DFT results

Task: estimate the r²SCAN+rVV10 with HSE06 band edges + a hydrogenic model with r²SCAN's band mass result for Be on Sb's site in rhombohedral Sb2Te3 in R-3m (remark: an unsure finite-size correction; spin-orbit coupling matters here, and is left out; this method missed its lab check).
Answer: transition level above valence band (0/-1) 0.00 eV and transition level below conduction band (0/-1) 0.43 eV

Task: estimate the LAK on r²SCAN geometries result for a Zn atom (bonded to 4 O at 1.89 to 2.15 Å) in amorphous In-Ga-Zn oxide (In:Ga:Zn = 2:1:3) (defect-free, quenched sample 7) (remark: such values missed their lab check; a learned potential made the glass).
Answer: quadrupole coupling C_Q of ⁶⁷Zn -25.7 MHz

Q: What does rev-vdW-DF2 give for a MgCl₂ layer stacked antiparallel on ZrS₂ in the stacking midway between AbC AcB and AbC BaC (stacking sequence read from the bottom up, capital letters denote anions, lattice-matched by strain) (remark: not checked against measurements)?
A: The energy relative to AbC AcB stacking is 14.66 meV per unit cell, the interlayer spacing between the facing atomic planes is 3.164 Å and the electrostatic potential step (vacuum above minus below) is 97.6 mV.

Q: What does DFT-r2SCAN give for bromine on the selenium site in cubic ordered Mg₀.₁₂₅Zn₀.₈₇₅Se in F-43m (ordered-alloy host, Wyckoff position 16e, coordinated by 3 Zn and 1 Mg (mean bond length 2.47 Å))?
A: The distance from the Br atom to its nearest neighbour, Mg (charge +1) is 2.61 Å and the displacement of the Br atom from the lattice site (charge +1) is 0.02 Å.

Q: What does DFT-r2SCAN give for Co diffusion along the Σ3 (111)[1-10] symmetric tilt grain boundary in fcc Cu (remark: this method missed its lab check)?
A: The segregation energy from its most stable site in bulk Cu (negative if bound) is 0.01 eV.

Task: estimate the LC-ωPBE-D3(BJ)/SMD//B3LYP-D4 with no outer waters result for the reaction of [Co(C₂H₃N₃)(H₂O)₅]³⁺ with C₂H₃N₃ in water to yield [Co(C₂H₃N₃)₂(H₂O)₄]³⁺ and H₂O (ligand, in any protonation state: 1,2,4-triazole) (remark: the same calculation in ωB97M-V/SMD missed its lab check; the method's mean absolute error on like measurements is 10.4 log units).
Answer: log10 of the binding constant at 25 °C 10.0

Task: estimate the DFT-r2SCAN result for an O atom (bonded to 3 Ga; 2.66 Å from the defect) at an O vacancy with one H 2.4 Å away (charge -1; as H on metal; the missing O was bonded to 4 Ga; the metals nearest to the vacant site are Ga at 1.2 Å, Ga at 1.5 Å, Ga at 3.2 Å, Ga at 3.4 Å and Ga at 3.4 Å) in amorphous Ga₂O₃ (remark: not checked against measurements; a learned potential made the glass; metals trap two of the electrons; without the cell's charged background, about 0.2 eV higher per unit of positive charge; with the core hole its sign may differ).
Answer: initial-state O 1s binding-energy shift (relative to its element's mean in the defect-free film) 0.00 eV and initial-state O 1s binding-energy shift (relative to the same atom without the defect) 0.16 eV

Task: estimate the PBEsol on r²SCAN geometries result for Zn substituted at the Zr position in non-crystalline Zr₄₁Si₁₁N₄₈ (unweighted average over sites) (remark: not checked against measurements; a learned potential made the glass).
Answer: substitution energy (against bulk Zn and bulk Zr) 3.33 eV